Calculated properties

## Pb5ZnSe6 in C2/m, no. 12
DFT-r2SCAN results
average volume per atom: 27.8 Å³/atom

## Y2GaAlN4 in P3m1
HSE12s results
calculated smallest direct gap: 2.987 eV

## SnMoScN in P63mc, no. 186
DFT-PBEsol results
lowest zone-centre optic mode frequency (negative when imaginary): 66.30 cm-1
ab-plane electron-phonon resistivity at 300 K: 23.27 micro-ohm cm
c-axis resistivity due to electron-phonon scattering at 300 K: 42.28 micro-ohm cm
electron-phonon coupling parameter: 0.415
electron mean free path (EMFP) at 300 K: 6.911 nm

## Pd3CoMn2Ti3Zr3 in Cmm2, no. 35
DFT-HSE06 results
average DOS within approximately ±0.4 eV of the Fermi level: 0.573 states/eV per atom
energy of mixing ΔE_mix (reference states: ZrTiCoPd and ZrTiMnPd, both in space group P4mm): 11.01 meV/atom